We ran transition-state theory on rev-vdW-DF2//r²SCAN+rVV10 (no better than guessing on published processes) on the initial uptake of TaCl5 after the inhibitor (dimethylamino)trimethylsilane (100 Pa; a full layer wherever it stays) on bare W(110) versus amorphous SiO2 with 4.1 OH per nm² (precursor at 10 Pa) (remark: this method missed its lab check on sticking probabilities; first steps on ideal surfaces, not a film's selectivity; one patch of a glass that a learned potential made; the slab has a lower form; this approach missed its lab check on selectivity; uptake on W(110) is rough) and found that its log10 of the uptake rate on W(110) over that on SiO2 (250 °C) is 12.5.